Calculated properties

When the 180-degree domain wall lying in (010) in ferroelectric Pca21 ZrO2 (with the tetragonal pattern kept and the polar layers in register, strained across the polar axis by -1.5% along a and 0% along b) is calculated with LDA on r2SCAN+rVV10 geometries (remark: not checked against measurements), the domain wall energy density is 256.9 mJ/m² and the Em of the whole wall for one step, with O retained in its cation tetrahedron is 20.6 mJ/m². When the gas-phase dissociative ionization e⁻ + Ta(NtBu)(NEt2)2 → Ta(NEt2)2 + NtBu⁺ (rearranged) + 2 e⁻ is calculated with PBE0-D3(BJ)//ωB97X-D3(BJ) (remark: not checked against measurements), the 0 K thermochemical limit for the reaction is 11.80 eV.